We ran HSE12s on NiTeO in P4/nmm (remark: doubtful: it relaxed to a cell whose proportions differ from the given one's by over 8%) and found that its calculated band gap is 0.4 eV.
When Pt$_{7}$Zn in Fm-3m is calculated with HSE, the bulk modulus is 256 GPa.
We ran GGA-PBEsol on GeSnO$_{4}$ in Cc and found that its volume is 19 Å³/atom.
We ran PET-OMat-S (machine-learned potential) on HgBe$_{3}$S$_{2}$Se$_{2}$ in Pmm2 and found that its formation energy is -0.7 eV/atom.
When La$_{2}$ScZn in P4mm is calculated with PET-OMat-S (machine-learned potential), the formation energy is -0.1 eV/atom.
When V2H in C2/m is calculated with N12, the volume is 9 Å³/atom.
When V$_{4}$CrNi in P4/mmm is calculated with r²SCAN, the lowest optical phonon at the zone centre (negative if imaginary) is 104.5 cm⁻¹.
When TiSn$_{2}$S$_{5}$Se in P3m1 is calculated with rVV10, the shear modulus (Hill average) is 21.06 GPa, the Young's modulus (Hill average) is 53.24 GPa, the elastic constant C11 is 117.4 GPa, the elastic constant C12 is 33.60 GPa and the elastic constant C13 is 15.35 GPa.